Computed values

HfPdAu2 [Pmn2_1, orthorhombic], element: Au / PBEsol, harmonic / one-dimensional root mean square displacement of gold atoms at 298 K (PBEsol): 0.071 Å
Hf3IrAu2Al3 [P-62m, hexagonal], element: Au / PBEsol, harmonic / one-dimensional root mean square displacement of gold atoms at 298 K (PBEsol): 0.066 Å
HfAuGa [F-43m, cubic], element: Au / PBEsol, harmonic / one-dimensional root mean square displacement of gold atoms at 298 K (PBEsol): 0.071 Å
TaAu2 [I4/mmm, tetragonal], element: Au / PBEsol, harmonic / one-dimensional root mean square displacement of gold atoms at 298 K (PBEsol): 0.072 Å
LaAu2Al2 [I4/mmm, tetragonal], element: Au / PBEsol, harmonic / one-dimensional root mean square displacement of gold atoms at 298 K (PBEsol): 0.092 Å
HfAu4 [I4/m, tetragonal], element: Au / PBEsol, harmonic / one-dimensional root mean square displacement of gold atoms at 298 K (PBEsol): 0.079 Å
ThAu2Ga2 [I4/mmm, tetragonal], element: Au / PBEsol, harmonic / one-dimensional root mean square displacement of gold atoms at 298 K (PBEsol): 0.122 Å